gaseous Rh(Me-amd)(CO)2⁺, cation of: dicarbonyl(N,N'-dimethylacetamidinato)rhodium | ωB97M-V//ωB97X-D3(BJ) | ground-state spin multiplicity: 2
NiAl [Pm-3m, cubic], Zn-on-Ni substitution (ZnNi) | DFT (r2SCAN) | Bader charge of Zn: -1.06 e | magnetic moment of Zn: 0.0 μB | relaxation volume: 4.7 Å³ | shortest Zn-Al distance: 2.55 Å | shortest Zn-Ni distance: 2.85 Å
wurtzite ZnO, Sc-on-Zn substitution (ScZn), q = +1, defect density 1×10²⁰ cm⁻³, without phonon-carrier scattering | r2SCAN + T-matrix and Boltzmann transport (remark: this method missed its lab check on dopants that give free carriers) | mean phonon-defect scattering rate from the mass change alone (1.5 THz): 0.088 ns⁻¹ | mean phonon-defect scattering rate from the mass change alone (2 THz): 0.30 ns⁻¹ | mean phonon-defect scattering rate from the mass change alone (3 THz): 3.6 ns⁻¹ | mean phonon-defect scattering rate from the mass change alone (4 THz): 8.3 ns⁻¹
zincblende AlSb, B-on-Sb substitution (BSb), chemical potentials referenced to the elemental phases | rev-vdW-DF2 with HSE06 band edges (remark: not checked against measurements) | formation energy with Fermi level in mid gap: 1.53 eV | most stable charge with Fermi level in mid gap: -2 e
single Mo adatom on the Cu(111) surface whose outermost layer is one-quarter Pd | transition-state theory on PBEsol with r2SCAN+rVV10's prefactor (remark: not checked against measurements; the added element's arrangement is assumed; only a scale, as the barrier is under 3 kT) | rate per path of hopping in the easiest direction (250 °C): 6.5e+10 s⁻¹ | rate per path of hopping in the easiest direction (400 °C): 1.2e+11 s⁻¹
C54-TiSi2, interstitial N (N_i) diffusion, path: the lowest for long-range travel along one line | DFT-PBEsol (remark: a rival form or path lies close; not checked against measurements) | migration barrier at a hydrostatic volume change of -1.5%: 0.847 eV | migration barrier at a hydrostatic volume change of +1.5%: 0.866 eV | migration barrier at +2% biaxial strain in the (001) plane: 0.760 eV | migration barrier at -1% strain under uniaxial stress along [100]: 0.878 eV | migration barrier at +1% strain under uniaxial stress along [100]: 0.836 eV
BH3_ads on molybdenum (111) | r2SCAN+rVV10//rev-vdW-DF2 (remark: the same calculation in rev-vdW-DF2 missed its lab check) | adsorption energy (negative if bound): -3.10 eV
Sr and Ge co-doped wurtzite AlN (4.17% and 4.17% of cation sites, respectively), fully relaxed Al44Sr2Ge2N48 supercell, one special quasi-random structure | DFT-PBEsol (remark: the same calculation in r2SCAN+rVV10 missed its lab check) | optical permittivity perpendicular to c: 4.75 | optical permittivity along c: 4.94
O in place of one Pt atom 4.6 Å below the Pt(111) surface, O relaxes off the site | RPBE on rescaled rev-vdW-DF2 geometries (remark: the same calculation in rev-vdW-DF2 missed its lab check on pure metals) | substitution energy (O taken from gaseous H2O minus H2, Pt returned to solid Pt): 3.60 eV
clean β-Si3N4(0001) surface, surface Si atom (bonded to 3 N, and to P of the adsorbate; 0.1 Å below the adsorbate-free surface's top heavy atom) beside reacted PH3 (split into PH2 (on Si) and H (on N)), θ = 0.67 nm⁻² | PBEsol ΔSCF on r2SCAN+rVV10 geometries (remark: its lab check passed, but had no case like this; the surface is metastable, as it has a lower form; other products may be lower) | core-level Si 2p3/2 binding energy (from the vacuum level of the adsorbate-free surface, calibrated to one measured line): 106.02 eV | core-level Si 2p3/2 binding-energy shift (relative to the substrate's own line): -0.71 eV
thermal ALD of Al3Ta on Al-terminated Al3Ta(110) from TaCl5, then Al(CH3)3, doses: 10 Pa for 2 s then 100 Pa for 10 s, with 5 s purges | a mean-field microkinetic model on r2SCAN+rVV10//rev-vdW-DF2 (worse than guessing on published processes) (remark: this model missed its lab check; saturation is unsure, as dense layers rebuild the surface; no growth of Al3Ta; that may be false, as this functional puts deposition too far uphill; not yet steady) | net Al growth per cycle (100 °C): -0.034 atoms/nm² | net Ta growth per cycle (100 °C): 0.018 atoms/nm²
HfGeTe [P4/nmm, tetragonal], r2SCAN-optimized geometry | r2SCAN + Boltzmann transport with a constant mean free path (remark: this method missed its lab check; so anisotropic that a polycrystal's value can lie far from the mean) | ordinary weak-field Hall coefficient at 295 K (negative if electron-like) (field along a): -13.5 ×10⁻¹⁰ m³/C | ordinary weak-field Hall coefficient at 295 K (negative if electron-like) (field along c): 0.857 ×10⁻¹⁰ m³/C | ordinary weak-field Hall coefficient at 295 K (negative if electron-like) (averaged over directions): -8.71 ×10⁻¹⁰ m³/C